Crystal; Symmetry; System; Functional; Band gap by r2SCAN+U, with its own U and no V [eV]
Cu3Cr2F17; C2/m; element: Cr; r2SCAN+U (U by linear response); 1.90